Computed values

formula; symmetry; case; theory; remark; result
InAl7As8; Pmm2; Pb substituting for In, 1 in 4; LDA; doubtful; substitutional energy 1.4 eV
K2TeBr4I2(001) slab; C2/m; 19.3 Å film; GAM; -; VBM depth below vacuum 5.8 eV